Simulation summary

Al2TaNbO8 (Cm), Zn substituting for Al (site 1 of 2), 1 in 6 | DFT (PBEsol) | substitution energy: 6.2 eV
ZrSnS2Se2 (Pm), P substituting for Se (next to 2 Sn and 1 Zr), 1 in 8 | PET-OMat-S+D3(BJ) (machine-learned potential) | substitution energy: 1.8 eV
IGZO (InGaZnO$_{4}$) (R3m), F substituting for O (next to 1 Ga and 3 Zn), 1-in-16 replacement | DFT (PBEsol) (remark: doubtful: it includes the strain energy of another functional's geometry) | substitution energy: 0.0 eV
AlGa$_{2}$N$_{2}$P (Cm), As substituting for P (site 1 of 2), 1-in-6 replacement | PET-OMat-S (machine-learned potential) | substitution energy: 0.7 eV
vanadium chromium oxide V$_{3}$CrO$_{8}$ (Cmmm), Sc substituting for vanadium (site 2 of 2), 1-in-6 replacement | DFT (PBEsol) | substitution energy: -2.2 eV
hafnium niobium carbide Hf$_{5}$NbC$_{6}$ (P$\bar{3}$m1), Sn substituting for Nb, 1-in-4 replacement | r2SCAN meta-GGA | substitution energy: 5.5 eV
L12 Pd$_{3}$Ti, Hf substituting for Ti, 1-in-8 replacement | DFT (PBEsol) | substitution energy: -0.9 eV
MoW$_{2}$GeSi$_{5}$ (P1), Pb substituting for Ge, 1-in-4 replacement | DFT (PBE) (remark: doubtful: it includes the strain energy of another functional's geometry) | substitution energy: 3.3 eV
SnSiGe$_{2}$ (R3m), Bi substituting for Sn, biaxial ε$_{∥}$ = +3% in (0001) ({111} in cubic indices), 1/7 substitution | DFT (PBE) (remark: doubtful) | substitution energy: 0.7 eV
NbTiAl$_{10}$ intermetallic (P312), Zn substituting for Al (site 2 of 5), 1-in-30 replacement | MACE-MPA-0 (machine-learned potential) | substitution energy: 0.4 eV
AlB2-type MgB2 (P6/mmm), Cd substituting for Mg, 1 in 8 | r2SCAN meta-GGA (remark: doubtful: it includes the strain energy of another functional's geometry) | substitution energy: 2.2 eV
Ti2Pt2AlP (R3m), Au substituting for Pt (next to 1 Al, 3 P and 4 Ti), 1 in 8 | DFT (PBE) | substitution energy: 2.3 eV
Ge$_{3}$SiO$_{8}$ (Pmmm), Ga substituting for Ge (site 3 of 3), 1-in-12 replacement | r2SCAN meta-GGA | substitution energy: 1.3 eV
ZnNa$_{2}$GeO$_{4}$ (C2/m), In substituting for Zn, 1-in-4 replacement | DFT (PBE) | substitution energy: 1.2 eV
CuPt-ordered AlInP$_{2}$ (R3m), Sn substituting for In, 1-in-7 replacement | AM05 (remark: doubtful: it includes the strain energy of another functional's geometry) | substitution energy: 1.2 eV
SnGeSi (P3m1), Bi substituting for Ge (next to 1 Ge and 3 Sn), 1 in 8 | PBE+D3(BJ) | substitution energy: 1.0 eV
lanthanum hexaboride (LaB$_{6}$) (Pm$\bar{3}$m), Sr substituting for La, 1-in-8 replacement | DFT (PBEsol) | substitution energy: 0.9 eV
ZnSnAs2 (P-4m2), In substituting for Zn, 1 in 8 | r²SCAN+SOC (remark: doubtful: it includes the strain energy of another functional's geometry) | substitution energy: 0.5 eV
ZrSiC$_{2}$ (P3m1), N substituting for C (site 2 of 6), 1-in-24 replacement | DFT-LDA (remark: doubtful: it includes the strain energy of another functional's geometry) | substitution energy: -1.9 eV
ZrHf$_{2}$CN$_{2}$ (P3m1), S substituting for C, 1-in-4 replacement | DFT (PBEsol) | substitution energy: 0.5 eV
Ge$_{3}$Si$_{3}$N$_{8}$ (C2), Sb substituting for Ge (site 1 of 2), 1-in-6 replacement | DFT (PBEsol) | substitution energy: 3.4 eV
Al$_{2}$AsSb (P2), Sn substituting for Al (site 2 of 2), 1-in-12 replacement | SCAN (remark: doubtful: it includes the strain energy of another functional's geometry) | substitution energy: 1.6 eV
GeSc2Te4, Hg substituting for Sc in a sheet, 1 in 8 | DFT (PBEsol) | substitution energy: 3.0 eV
cobalt nickel silicide CoNi$_{3}$Si$_{8}$ (Pm$\bar{3}$m), Sn substituting for Si, 1-in-16 replacement | revPBE (remark: doubtful: it includes the strain energy of another functional's geometry) | substitution energy: 1.5 eV
NbWSSe3 (P3m1), Ta substituting for W, 1 in 4 | DFT-LDA (remark: doubtful: it includes the strain energy of another functional's geometry) | substitution energy: -0.6 eV
titanium vanadium germanide TiVGe$_{4}$ (F222), Nb substituting for vanadium, 1-in-6 replacement | r²SCAN+rVV10 (remark: doubtful: it includes the strain energy of another functional's geometry) | substitution energy: -0.6 eV
TiPtNi2Si4 (Pm), Co substituting for Ni (site 1 of 2), 1 in 8 | MACE-MPA-0 (machine-learned potential) (remark: doubtful: it relaxed to a cell whose proportions differ from the given one's by over 8%) | substitution energy: 0.0 eV
barium zirconium titanium oxide Ba$_{2}$ZrTiO$_{6}$ (Fm$\bar{3}$m), Sb substituting for Zr, 1-in-4 replacement | MACE-MPA-0 (machine-learned potential) | substitution energy: 6.1 eV
bismuth monotelluride (BiTe) (P$\bar{3}$m1), Pb substituting for Bi (site 1 of 3), 1-in-18 replacement | PBE+D3(BJ) | substitution energy: -0.1 eV
Zn$_{6}$S$_{5}$Se (P3m1), P substituting for S (site 3 of 5), 1-in-20 replacement | DFT (PBEsol) (remark: doubtful) | substitution energy: 2.2 eV
Mo$_{2}$SSe$_{3}$ (P3m1), Bi substituting for Mo (next to 6 Se), 1-in-8 replacement | PBE+D3(BJ) | substitution energy: 5.5 eV
K2TaNbO6 (C2), Cl substituting for O (site 1 of 5), 1 in 18 | MACE-MPA-0 (machine-learned potential) (remark: doubtful: the cells may differ in a second way, such as a distortion that only some of them made, so their differences needn't come from the stated change) | substitution energy: 2.3 eV